DFT results

compound	space group	case	theory	remark	result
ScAl3	Pm-3m, no. 221	iodine trapped by the scandium vacancy, I coordinated by 3 Sc and 9 Al, one Al displaced from its lattice site onto the Sc sublattice	RPBE on rescaled r²SCAN geometries	not checked against measurements; the small cell strains the interstitial, raising its energy	binding energy of interstitial iodine to the vacancy excluding ZPE (positive for attraction) 2.35 eV; I–vacancy binding energy (relative to interstitial I, positive for attraction, with r2SCAN ZPE correction) 2.35 eV
Ir	Fm-3m, no. 225	I bound to a monovacancy, I in 12-fold Ir coordination	r²SCAN+rVV10 on rescaled r²SCAN geometries	not checked against measurements; the small cell strains the interstitial, raising its energy	binding energy of interstitial iodine to the vacancy excluding ZPE (positive for attraction) 9.91 eV; I–vacancy binding energy (relative to interstitial I, positive for attraction, with r2SCAN ZPE correction) 9.94 eV
Al2Cu	I4/mcm, no. 140	iodine trapped by the copper vacancy, I coordinated by 3 Cu and 10 Al, one Al displaced from its lattice site onto the Cu sublattice	r2SCAN	not checked against measurements; the small cell strains the interstitial, raising its energy	binding energy of interstitial iodine to the vacancy excluding ZPE (positive for attraction) 2.14 eV; binding energy E_b between the vacancy and the I interstitial (zero-point vibrations included, positive if binding is favourable) 2.15 eV
TiN	Fm-3m	I trapped at a vacancy of Ti, I next to 6 N and 4 Ti	PBEsol on rescaled r²SCAN geometries	not checked against measurements; the small cell strains the interstitial, raising its energy	binding energy of interstitial iodine to the vacancy excluding ZPE (positive for attraction) 5.10 eV; I–vacancy binding energy (relative to interstitial I, positive for attraction, with r2SCAN ZPE correction) 5.11 eV
W	Im-3m	I trapped at a vacancy, I next to 14 W	r2SCAN	not checked against measurements; the small cell strains the interstitial, raising its energy	binding energy of interstitial iodine to the vacancy excluding ZPE (positive for attraction) 13.03 eV; binding energy E_b between the vacancy and the I interstitial (zero-point vibrations included, positive if binding is favourable) 13.05 eV